Li4MnFe3O8 (C2/m) | r²SCAN+U | net magnetic moment 0.69 μB/atom
Co2F5 (Cm) | r²SCAN+U (remark: the magnetic order is undecided) | net magnetic moment 0.14 μB/atom
Cs2CuFeF6 (Fm-3m) | r²SCAN+U | net magnetic moment 0.00 μB/atom
BeV2O6 (I4/mmm) | PBEsol | net magnetic moment 0.00 μB/atom
HoOs2Si2 (I4/mmm) | PBE (remark: 4f moments left out) | net magnetic moment 0.00 μB/atom
Sr2LuTaO6 (I4/m) | r2SCAN | net magnetic moment 0.00 μB/atom
titania (TiO2) (Cm) | r2SCAN | net magnetic moment 0.00 μB/atom
Fr2PdBr4 (I4/mmm) | r²SCAN+rVV10 | net magnetic moment 0.00 μB/atom